GGA-PBEsol predicts that In substituting for Si in Hf3Ni4Ge2Si2 [C2/m] (1 in 6) has a ΔE_sub of 2.30 eV.